We ran PBEsol on Ga at the Co position (site 1 of 5) in Fe₃Co₅ [P4mm, no. 99] (1 in 20) and found that its substitution energy is -0.53 eV. We ran r²SCAN on Al substituting for Si (site 1 of 2) in keatite (SiO2) [P43212] (1 in 12) and found that its substitution energy is 2.61 eV. We ran PET-MAD-S 1.6 (machine-learned potential) on Sn at the In position (site 2 of 6) in In₆NP₄As [P3m1, no. 156] (1 in 18) and found that its substitution energy is 0.72 eV. When vanadium at the Ti position in K₂TiO₃ [Cmcm, no. 63] (1 in 6) is calculated with r2SCAN+D3(BJ)-ATM (remark: doubtful: it includes the strain energy of another functional's geometry), the substitution energy is 1.93 eV. We ran MACE-MPA-0 (machine-learned potential) on Zr at the In position (6-fold site) in Pt₂In₃ [P-3m1, no. 164] (1 in 18) and found that its substitution energy is -0.73 eV. We ran PET-OMat-S (machine-learned potential) on Ru at the Au position in Nb₃Au₂ [I4/mmm, no. 139] (1 in 10) and found that its substitution energy is 0.40 eV. When Sr at the Ba position in Ba₆HfO₈ [Fm-3m, no. 225] (1 in 12) is calculated with PBEsol, the substitution energy is -0.21 eV. We ran SevenNet-0 (machine-learned potential) on P at the S position (site 1 of 3) in LiBa₂AlS₄ [P2₁/m, no. 11] (1 in 16) and found that its substitution energy is 2.19 eV. When Pb at the In position (site 2 of 2) in Gd₃InO₆ [R-3, no. 148] (1 in 4) is calculated with r²SCAN, the substitution energy is 2.57 eV. We ran PBEsol on Pb at the In position in Mg₂RuIn [P6₃/mmc, no. 194] (1 in 8) and found that its substitution energy is 0.39 eV. When Ti at the Sn position in Cu₂ZnSnS₄ [I-42m, no. 121] (1 in 5) is calculated with LDA (remark: doubtful: it includes the strain energy of another functional's geometry), the substitution energy is -2.36 eV. We ran AM05 on Bi at the Ir position in alpha-Li₂IrO₃ [C2/m, no. 12] (1 in 6) (remark: doubtful: it includes the strain energy of another functional's geometry) and found that its substitution energy is -0.49 eV. When Li at the Cu position in YScAgCu [P4mm, no. 99] (1 in 8) is calculated with HSE06, the substitution energy is 0.77 eV. We ran r2SCAN+D3(BJ) on Te at the Si position in Ca₃SiO [Imma, no. 74] (1 in 6) (remark: doubtful: it includes the strain energy of another functional's geometry) and found that its substitution energy is -0.53 eV. We ran PBEsol+D3(BJ) on O at the F position in Rb₂PbZnF₆ [Fm-3m, no. 225] (1 in 24) (remark: doubtful: it includes the strain energy of another functional's geometry) and found that its substitution energy is 3.39 eV. We ran HSE06 on Na at the K position in KBrF₆ [R-3m, no. 166] (1 in 8) and found that its substitution energy is 0.84 eV. We ran HSE06 on I at the Se position in kesterite-type Cu₂ZnSnSe₄ (1 in 20) (remark: doubtful: it includes the strain energy of another functional's geometry) and found that its substitution energy is 1.32 eV. We ran PBEsol on Ag at the Ni position in FeNiAu₂ [P4mm, no. 99] (1 in 8) and found that its substitution energy is 0.52 eV. When In at the Zn position (6-fold site) in Nb₆Zn₇ [R-3m, no. 166] (1 in 28) is calculated with OFR2 (remark: doubtful: it includes the strain energy of another functional's geometry), the substitution energy is 0.35 eV. We ran HSE06 on P at the Se position in KCuSe [P6₃/mmc, no. 194] (1 in 8) (remark: doubtful: it includes the strain energy of another functional's geometry) and found that its substitution energy is 2.02 eV. When Sn at the P position (next to 1 Al and 3 Ga) in Ga₇AlN₆P₂ [P3m1, no. 156] (1 in 8) is calculated with HSE06, the substitution energy is 2.85 eV. When Zr at the Ca position (6-fold site) in Ca₄IrO₆ [R-3c, no. 167] (1 in 16) is calculated with LDA (remark: doubtful: it includes the strain energy of another functional's geometry), the substitution energy is -2.28 eV. We ran r²SCAN on Se at the Ge position in α-PbO2-type GeO₂ (1 in 8) and found that its substitution energy is 5.23 eV. When Ta substituting for Pb in rock-salt PbSe [Fm-3m] (1 in 16) is calculated with r²SCAN (remark: doubtful), the substitution energy is 2.35 eV. When P substituting for Se in MgCdSe2 [P-4m2] (1 in 16) is calculated with MACE-MPA-0 (machine-learned potential), the substitution energy is 1.54 eV. When Nb at the vanadium position in MgCu₂V₂O₈ [C2/m, no. 12] (1 in 4) is calculated with BEEF-vdW (remark: not the ground state; doubtful: it includes the strain energy of another functional's geometry), the substitution energy is -1.10 eV. We ran rVV10 on Al at the Se position (site 2 of 2) in SeO₂ [Pmc2₁, no. 26] (1 in 8) and found that its substitution energy is -3.56 eV. When Te at the P position in Ga₄PAsSb₂ [I-4, no. 82] (1 in 4) is calculated with SevenNet-l3i5 (machine-learned potential), the substitution energy is 0.35 eV. We ran r²SCAN on N substituting for O (next to 2 Ir and 1 Ru) in RuIrO4 [Cmmm] (1 in 16) and found that its substitution energy is 2.18 eV. We ran PBEsol on Al at the Zn position (site 1 of 2) in Mg₂Hg₃Zn₂Te₇ [P1, no. 1] (1 in 4) and found that its substitution energy is 0.65 eV. When Cu substituting for Ni (next to 5 Ge, 3 Ni, 1 Pd and 1 Si) in Pd4Ni4Ge5Si3 [Pm] (1 in 8) is calculated with HSE06, the substitution energy is 1.18 eV. When Zn substituting for Sc in rock-salt ScS [Fm-3m] (1 in 16) is calculated with MACE-MPA-0 (machine-learned potential), the substitution energy is 3.01 eV.